Calculated properties

According to r2SCAN with a full core hole, an O atom (neighbours Ga at 1.80 Å (which has 4 O), Zn at 1.94 Å (4 O), Zn at 1.99 Å (5 O); 3.3 Å from the defect) at an O vacancy (charge 0; the missing O was bonded to 2 In, 1 Ga and 1 Zn; nearest metals Ga at 1.5 Å, Zn at 1.8 Å, In at 2.0 Å, In at 2.5 Å and Zn at 3.3 Å) in amorphous InGaZnO4 (cooled at 3 K/ps) (1 eV broadening, energy scale calibrated to ZnO's measured peak) (remark: not checked against measurements; a learned potential made the glass) has a peak absorption cross section at the oxygen K edge (1st peak out of 3) of 0.95 Mb, a cross section at the 2nd of 3 maxima in the O K-edge NEXAFS of 1.03 Mb and an absolute height of the 3rd of 3 oxygen K-edge absorption peaks of 0.39 Mb.